First-principles data

r2SCAN+rVV10//rev-vdW-DF2 predicts that HCO adsorbed on Rh(211) precovered with 1.7 (EtCp) per nm² (1.78 nm² cell) (remark: the same calculation in rev-vdW-DF2 missed its lab check on clean surfaces; the slab's lower magnetic state isn't used) has a ΔE_form with CH4, H2O and H2 gases as the energy reference of 1.08 eV.
r2SCAN+rVV10//rev-vdW-DF2 gives N(CH3)2 adsorbed on Si-terminated NbSi2(10-12) precovered with 5.9 N per nm² (1.53 nm² cell) (remark: the same calculation in rev-vdW-DF2 missed its lab check on clean surfaces; the surface itself rearranges; the layer has a lower arrangement that the search missed) a ΔE_form with CH4, NH3 and H2 gases as the energy reference of 0.64 eV and an adsorption energy relative to that on the clean surface (positive = destabilized) of -0.05 eV.